Calculated properties

RPBE ΔSCF on r2SCAN+rVV10 geometries gives an O atom (bonded to 3 Al of the surface) of the adsorbed product of the step OMe* → O* + CH3* (earlier: OMe is adsorbed alone) on bare Al(111) surface (coverage 0.91 per nm²) (remark: its lab check passed, but had no case like this; the product may have lower forms) an O 1s binding energy (referenced to the Fermi level, calibrated to one measured line) of 530.87 eV.